{"formula": "Ge3P4", "sg": "No. 227", "xc": "r2SCAN+rVV10", "density of states within about 0.4 eV of the Fermi level [states/eV per atom]": 0.452}
{"formula": "ZrWSn2Se4S4", "sg": "P-1", "xc": "PET-MAD-S 1.6 (machine-learned potential)", "remark": "doubtful: the cell and its end members may not have kept one structure", "energy of mixing from ZrWSn2S8 and ZrWSn2Se8 in the C2/m structure [meV/atom]": -3.407}
{"formula": "MgScPtZn", "sg": "No. 216", "xc": "r2SCAN", "volume [Å³ per atom]": 17}
{"formula": "Ag2Bi2O2SSe", "sg": "No. 99", "xc": "rVV10", "volume [Å³ per atom]": 19}